Calculated properties

Bi2Te3/SnS bilayer / r2SCAN+rVV10 with HSE06 band edges (remark: unreliable, as it has next to no gap) / conduction-band edge of Bi2Te3 above that of SnS: -2.036 eV
GeBi2Te4/HfSe2 bilayer / r2SCAN+rVV10 with HSE06 band edges / conduction-band edge of GeBi2Te4 above that of HfSe2: -0.102 eV